DFT results

[r2SCAN with HSE06 band edges] Zn2GeSiN4 (space group P2_1), Zn-site vacancy (V_Zn), Wyckoff position 2a at (0.08, 0, 0.37), chemical potentials set by the host's decomposition phases (remark: further charges may be stable): formation energy E_f of the defect with charge -1 for a Fermi level at the top of the valence band = 6.58 eV, formation energy E_f of the defect with charge -2 for a Fermi level at the top of the valence band = 8.29 eV
[r2SCAN] hexagonal La2O3 (space group P-3m1), Zr on La's site next to a vacancy of La: pair binding energy (isolated defects minus complex) for Zr_La^{•} + V_La′′′ ⇌ (Zr_La–V_La)′′ = 0.69 eV
[r2SCAN with HSE06 band edges] CaFe2O4-type strontium yttrium oxide, Y self-interstitial (Y_i), under the most favorable growth conditions for the defect (remark: further charges may be stable): formation energy E_f of the defect with charge +3 for a Fermi level at the top of the valence band = -6.06 eV, formation energy E_f of the defect with charge +2 for a Fermi level at the top of the valence band = -1.59 eV, formation energy E_f of the defect with charge +1 for a Fermi level at the top of the valence band = 3.08 eV, formation energy E_f of the defect with charge 0 for a Fermi level at the top of the valence band = 7.63 eV, formation energy E_f of the defect with charge -1 for a Fermi level at the top of the valence band = 13.34 eV, formation energy E_f of the defect with charge -2 for a Fermi level at the top of the valence band = 18.40 eV
[r2SCAN] (211) Ir5Sn7 surface (space group I4mm), a half layer of Sn termination above Sn and IrSn and, on the other side, a half layer of Sn termination above IrSn2: mean surface energy γ = 1.18 J m⁻², mean surface stress (fxx + fyy)/2 (tension positive) = 1.6 N/m
[HSE06] wurtzite gallium(III) nitride (space group P6_3mc), Si on the Ga site adjacent to C on the N site (Si_Ga–C_N): pair binding energy (isolated defects minus complex) for C_N^{×} + Si_Ga^{•} ⇌ (C_N–Si_Ga)^{•} = 0.19 eV, pair binding energy (isolated defects minus complex) for C_N′ + Si_Ga^{•} ⇌ (C_N–Si_Ga)^{×} = 0.76 eV
[HSE06] Bi4MgO8 (space group P-1), (10-1) surface, ending in Bi over O, from the bulk band edges: valence band maximum below the vacuum level = 4.82 eV
[HSE06] bixbyite indium sesquioxide, interstitial H atom adjacent to N on the O site (H_i–N_O): metastable (2+/3+) thermodynamic transition level above the valence band edge = 1.10 eV, metastable (2+/3+) thermodynamic transition level below the conduction band edge = 1.50 eV, metastable (+/2+) thermodynamic transition level above the valence band edge = 1.26 eV, metastable (+/2+) thermodynamic transition level below the conduction band edge = 1.35 eV, metastable (0/+) thermodynamic transition level above the valence band edge = 0.90 eV, metastable (0/+) thermodynamic transition level below the conduction band edge = 1.70 eV
[HSE06] K2Na4Be2O5 (space group P4_2/mnm), Ba on the K site (Ba_K) (remark: further charges may be stable): (0/+) thermodynamic transition level above the valence band edge = 4.00 eV, (0/+) thermodynamic transition level below the conduction band edge = 0.14 eV
[HSE06] (110) Cu4CdZnSn2S8 surface (space group P-42m), Cu4S4 termination above CdZnSn2S4, from the bulk band edges: valence band maximum below the vacuum level = 6.26 eV
[r2SCAN with HSE06 band edges] Y3TaO7 (space group C222_1), O self-interstitial (O_i), under the most favorable growth conditions for the defect (remark: further charges may be stable): formation energy E_f of the defect with charge +2 for a Fermi level at the top of the valence band = 0.32 eV, formation energy E_f of the defect with charge 0 for a Fermi level at the top of the valence band = 2.00 eV, formation energy E_f of the defect with charge -2 for a Fermi level at the top of the valence band = 4.67 eV
[r2SCAN] Ca4ZrTi3Si4O20 (space group P-1), (11-2) surface, ending in 4 O over 4 O and Ca4ZrTi3Si4O4, from the bulk band edges: valence band maximum below the vacuum level = 7.39 eV
[HSE06] HZO (space group Pc), O-site vacancy adjacent to Mg on the Hf site (V_O–Mg_Hf), ordered arrangement of the alloy atoms: metastable (0/+) thermodynamic transition level above the valence band edge = 0.71 eV, metastable (0/+) thermodynamic transition level below the conduction band edge = 4.87 eV, metastable (4-/3-) thermodynamic transition level above the valence band edge = 5.30 eV, metastable (4-/3-) thermodynamic transition level below the conduction band edge = 0.28 eV
[r2SCAN with HSE06 band edges] Bi2WO6 (space group Pca21), Bi vacancy, site 4a at 0.02 0.08 0, in the growth that favours it most: formation energy for EF in the middle of the band gap = 3.08 eV
[r2SCAN] ZnSi0.375Ge0.625P2 (space group I-42d), random-alloy phase: average first-neighbour Ge–P interatomic distance = 2.33 Å, average first-neighbour Si–P interatomic distance = 2.26 Å
[r2SCAN+rVV10] (100) digallium pentatelluride surface (space group I4/m), Te termination above Te and Ga2Te: surface energy = 0.33 J m⁻²
[r2SCAN+rVV10] PdV2Se4S2 (space group C2/m): exfoliation energy (E_exf) = 25.7 meV/Å², E_exfoliation = 83 meV atom⁻¹, density of states D(EF) of the free-standing layer = 0.25 per eV per atom, VB–CB overlap (monolayer) = 0.42 eV, monolayer work function = 5.47 eV
[r2SCAN] (001) MgH2Se2O8 surface (space group P2_1/c), O termination above H, O (out of SeO), Se (out of SeO), O and O: occupied surface-state energy referenced to the valence band top = 0.61 eV, tensile surface stress τ averaged over in-plane directions = 0.1 N/m
[r2SCAN+rVV10] (010) Sr5In2P6 surface (space group Pbam), a half layer of Sr termination above Sr and P: surface energy = 1.00 J m⁻²
[r2SCAN] V0.75Sc0.25B2 (space group P6/mmm), random alloy: average volume per atom = 8.2 Å^3/atom
[r2SCAN with HSE06 band edges] calcium dihydrogen diphosphate (space group C2/c), S on the O site (S_O), reduced coordinates (0, 0.53, 0.25), position 4e (remark: further charges may be stable): ZPL of the conduction-band-to-defect transition (initial charge state +1) = 6.41 eV, dFC (electron capture, initial charge state +1) = 1.20 eV, average phonon energy for electron capture in charge state +1 = 100 meV, HR factor S, lower limit (e⁻ capture, charge state +1) = 12.0, configuration-coordinate crossing-point barrier for electron capture by the +1 charge state = 5.63 eV, luminescence band maximum for radiative capture of an electron by the defect with charge +1 = 5.20 eV
[r2SCAN with HSE06 band edges] delafossite AgRhO2 (space group R-3m), C on the O site (C_O) (remark: further charges may be stable): (-/0) thermodynamic transition level above the valence band edge = 1.52 eV, (-/0) thermodynamic transition level below the conduction band edge = 0.59 eV
[HSE06] EuAl3(BO3)4 (space group C2), (001) surface, ending in O over O and Al, from the bulk band edges: E_vac − E_CBM = 6.26 eV
[r2SCAN with HSE06 band edges] Zn2TaN3 (space group Cmc2_1), N-site vacancy (V_N), 8b site (0.16, 0.17, 0.38), in equilibrium with the compound's decomposition products: formation energy E_f of the defect with charge -3 for a Fermi level at the top of the valence band = 12.87 eV
[HSE06] alpha-aluminium oxide, La on the Al site adjacent to C on the Al site (La_Al–C_Al) (remark: C_Al–La_Al(-4) has rearranged away from the named sites; the host may rearrange around C_Al–La_Al(-4); C_Al–La_Al(-4) may not be converged; the host may rearrange around C_Al(-3)): pair binding energy (isolated defects minus complex) for C_Al′′′ + La_Al^{×} + e⁻ ⇌ (C_Al–La_Al)′′′′ = 2.54 eV
[HSE06] wurtzite zinc(II) oxide (space group P6_3mc), Zn-site vacancy adjacent to Al on the Zn site (V_Zn–Al_Zn): (0/+) thermodynamic transition level above the valence band edge = 0.38 eV, (0/+) thermodynamic transition level below the conduction band edge = 2.15 eV, (-/0) thermodynamic transition level above the valence band edge = 0.77 eV, (-/0) thermodynamic transition level below the conduction band edge = 1.76 eV
[HSE06] (101) Ga2TeSe2 surface (space group I4_1md), a half layer of Ga termination above Te, from the bulk band edges: E_vac − E_CBM = 3.56 eV
[r2SCAN] (101) Rb2Li2GeO4 surface (space group P-1), Li termination above 2 Rb, from the bulk band edges: E_vac − E_CBM = -0.15 eV
[r2SCAN] dichromium nitride (space group P-31m), neutral Cr-site vacancy (V_Cr), Cr-rich chemical potentials: formation energy before relaxation = 1.26 eV, variation of the total magnetic moment = 3.1 μ_B
[r2SCAN+rVV10] Ag2CdSiSe4 (space group I-42m), self-trapped hole (remark: no self-trapped carrier was found): EST = 0.00 eV
[r2SCAN] Ga4Al5 (space group Cmmm), neutral Al-site vacancy (V_Al), Al-rich growth conditions, 2c site at fractional coordinates (0.5, 0, 0.5): formation enthalpy = -0.06 eV
[HSE06] barium telluride (space group P6_3/mmc), Sm on the Ba site (Sm_Ba) (remark: further charges may be stable; 4f levels left out): (0/+) thermodynamic transition level above the valence band edge = 1.83 eV, (0/+) thermodynamic transition level below the conduction band edge = 0.18 eV
[r2SCAN] K3NaP2O6F2 (space group P-3m1), (10-10) surface, ending in half a plane of KNa over 2 O, from the bulk band edges: valence band maximum below the vacuum level = 4.90 eV